Computed values

formula & functional & remark & thermochemical threshold Eth(0 K) [eV] \\
\hline
gas-phase dissociative ionization e⁻ + BMe2(StBu) → BMe(StBu)⁺ + CH3 + 2 e⁻ & PBE0-D3(BJ)//ωB97X-D3(BJ) & not checked against measurements & 10.10 \\